DFT results

[BEEF-vdW] YAuBi2, film with its surfaces parallel to the (101) planes, thickness ≈ 8 Å, indexed as {112} in the underlying tetragonal cell, Sn substituted for the outermost Bi: D(E) averaged from about 0.2 eV below to about 0.2 eV above E_F = 0.706 states/eV per atom
[GGA-PBEsol] BiSb3W2O12 (Cm, No. 8): electron effective mass = 1.01 mₑ
[GGA-PBEsol] Y3Ru2Au (P4/mmm, No. 123): atomic volume = 20.0 Å3/atom
[GGA-PBEsol] AlB2-type ytterbium diboride, substitutional carbon on the boron site (C_B), 1 out of 36: energy of substitution = 0.19 eV
[HISS] indium sulphide (In2S3) (Pbam, No. 55), 2D form, 2 ML: electron effective mass = 0.26 mₑ
[r²SCAN] K3BP2 (C2/c, No. 15), neutral vacancy on the boron sublattice (V_B), 24-atom host supercell, chemical potentials taken from the elemental phases: E_f = 1.29 eV
[MACE-MPA-0 (machine-learned potential)] Sc4GaGeC2 (P-6m2, No. 187): elastic stiffness constant C44 = 60.58 GPa, Poisson's ratio ν_H in the Hill approximation = 0.218, polycrystalline longitudinal elastic wave velocity v_l = 6.184 km/s, transverse elastic wave velocity in the polycrystal = 3.715 km/s, Debye temperature derived from elastic moduli = 476.9 K
[MACE-MPA-0 (machine-learned potential)] PtPdNi2 (R-3m, No. 166): polycrystalline shear modulus in the Voigt-Reuss-Hill approximation = 64.74 GPa, Young's modulus E in the Hill approximation = 175.4 GPa, elastic stiffness constant C11 = 331.3 GPa, elastic stiffness constant C12 = 157.1 GPa, elastic stiffness constant C13 = 135.0 GPa, elastic stiffness constant C33 = 300.3 GPa